Calculated properties

| Crystal | System | Method | Remark | Result |
|---|---|---|---|---|
| polar orthorhombic (Pca21) ZrO2 with Gd on 6.25% of the cation sites and Nb on 6.25% of the cation sites | stress-free, one quasi-random Zr28Gd2Nb2O64 cell | r2SCAN+rVV10 | - | mean Bader net atomic charge on gadolinium 2.21 e; mean Bader net atomic charge on zirconium 2.69 e; mean Bader net atomic charge on niobium 2.88 e; mean Bader net atomic charge on oxygen -1.33 e |
| amorphous SiO2 network | one NO molecule, deepest energy well in a single cell, centered 2.97 Å from the closest atom of the undisturbed matrix, with a closest contact of 2.87 Å between N and O | PBE0-D3(BJ) on r2SCAN+rVV10 geometries | not checked against measurements; a learned potential made the glass; the search can miss sites where the gas takes an electron or reacts | insertion energy (from the gas phase, negative when bound) -0.23 eV |
| N2 as a molecular interstitial in an amorphous oxide with cation composition In:Zn = 5:1 | void-adjacent site average, E_F = E_CBM, vs. N2(g) | DD-PBE0 | a learned potential made the glass; not checked against measurements; without dispersion | defect formation energy E^f[X^q] for q = 0 1.33 eV |
| amorphous form of InGaZnO4 | O atom (neighbours Ga at 1.85 Å (which has 5 O), Ga at 1.86 Å (4 O), Zn at 2.11 Å (5 O)), defect-free quenched configuration #3, spectral broadening 1 eV, measured ZnO peak used as the energy calibration standard | r2SCAN with a full core hole | such values missed their lab check; a learned potential made the glass | O K-edge absorption threshold (taken at a cross-section of 0.25 Mb) 532.23 eV; O K-edge XAS centroid (528–548 eV) 538.35 eV; O K-edge NEXAFS peak position (1st of 2) 534.6 eV; E_peak (O K-edge XAS, 2nd of 2 peaks) 537.2 eV |
| gas-phase reaction Zr(vinyl)4 → ZrH(vinyl)3 + C2H2 | - | r2SCAN-D4//PBE0-D3(BJ) | not checked against measurements | ΔH_298K for the reaction 186.3 kJ mol⁻¹ |
| acetic acid (CH3COOH) on pristine RuO2(110) | coverage 0.85 per nm², reacted: split into C2H3O2 (on Ru) and H (on O), 1 O-H bond opened | rev-vdW-DF2 | the same calculation in r2SCAN+rVV10 missed its lab check; other products may be lower | ΔE_ads, reactive, from the gas phase (exothermic < 0) -2.65 eV |
| the gas-phase dissociative ionization e⁻ + AlMe3(NHMe2) → AlMe2(NHMe2)⁺ + CH3 + 2 e⁻ | - | CCSD(T)//ωB97X-D3(BJ) | not checked against measurements | thermodynamic energy threshold E_thr at 0 K 8.42 eV |
| the reaction CH3NC(CH3)NCH* + O* → CH3NC(CH3)NC* + OH* on Ru(10-15) | - | harmonic transition-state theory on optB88-vdW//rev-vdW-DF2 | the same calculation in rev-vdW-DF2 missed its lab check on barriers | base-10 logarithm of the per-site forward rate constant in s⁻¹ at 200 °C and unit coverages 0.2; base-10 logarithm of the per-site forward rate constant in s⁻¹ at 300 °C and unit coverages 2.6; base-10 logarithm of the per-site forward rate constant in s⁻¹ at 400 °C and unit coverages 4.3; common logarithm of the rate constant of the back reaction in s⁻¹ per site, at 300 °C and unit coverages 1.5 |
| MoOCl4 on clean anatase TiO2(101) | molecular adsorption, coverage 0.86 nm⁻² | r2SCAN+rVV10 | not checked against measurements; partly dissociated, with a bond stretched by over 18%; at best metastable, as a reacted form is lower in r2SCAN+rVV10 | energy of adsorption, negative when adsorption is favorable -1.63 eV |
| clean InN(10-10) surface | neutral O atom on N's site, surface supercell of 1.61 nm² | r2SCAN+rVV10 | - | Bader charge of the O atom (in the top atomic layer) -1.29 e; Bader charge of the O atom (in the second atomic layer) -1.30 e; Bader charge of the O atom (in the third atomic layer) -1.31 e; Bader charge of the O atom (in the fourth atomic layer) -1.31 e; Bader charge of the O atom (in the sixth atomic layer) -1.31 e |
| diamond (C) | Ni_{C} defect, overall spin moment 2 μB when the defect charge is 0, 3 μB when it is -1 | r2SCAN | the spin is unsure | mass-weighted displacement ΔQ between charge states 0 and -1 0.78 amu^½ Å; largest atomic displacement between the 0 and -1 charge states 0.08 Å |
| ionization equilibrium C4H6O6 ⇌ H⁺ + C4H5O6⁻ (aqueous) | ligand, in any protonation state: L-tartrate | LC-ωPBE-D3(BJ)/SMD//B3LYP-D4 with no outer waters and a literature proton hydration energy | the same calculation in ωB97M-V/SMD missed its lab check; the method's mean absolute error on like measurements is 3.8 log units | negative base-10 logarithm of the acid dissociation constant at 25 °C 4.3 |
| sapphire (Al2O3) | Ge_{Al}-C_{O}, charge -1, C1 symmetry, local vibrational mode: the 2nd highest of 2 | r2SCAN | its lab check passed, but had no case like this | Δω_harm (¹²C→¹³C at defect C) -28.3 cm⁻¹ |
| pseudomorphic Si0.75Ge0.25(001)-2×1 on the Si lattice (−1.0% strain), with co-adsorbed H on sites surrounding the reaction site | reaction SiHCl3(g) → SiHCl2* + Cl* (dissociative adsorption; SiHCl2 goes to the Ge atom and Cl to the Si atom) at the two atoms of one dimer (bare Si and bare Ge), surface supercell of 2.36 nm² | transition-state theory on r2SCAN+rVV10 | this method missed its lab check on barriers; one random arrangement of the alloy | log10 of the reaction rate per free site in s⁻¹ from the gas at 1 Torr and 400 °C 1.5; log10 of the reaction rate per free site in s⁻¹ from the gas at 1 Torr and 600 °C 1.5; log10 of the reaction rate per free site in s⁻¹ from the gas at 1 Torr and 800 °C 1.5; log10 of the reaction rate per free site in s⁻¹ from the gas at 1 Torr and 1000 °C 1.5; log10 of the rate constant in s⁻¹ from the adsorbed state at 400 °C 9.9; log10 of the rate constant in s⁻¹ from the adsorbed state at 600 °C 10.3 |
| Ta(110) with 0.8×10¹⁴ Cl/cm² on its terrace | etch step *TaCl4 + *Cl → TaCl5(g) (the Ta is an adatom, and takes Cl from the terrace), cell area 1.23 nm² | RPBE//r2SCAN+rVV10 | not checked against measurements; its electronic state is in doubt; the initial surface has a lower form | reaction energy, final state the adsorbed product in its most stable form found 0.40 eV |
| adatom of O on free-standing monolayer MoS2 (2H) under 2% biaxial compression | - | HSE06 | not checked against measurements | binding energy of the free neutral atom to the sheet (positive if bound) 3.02 eV |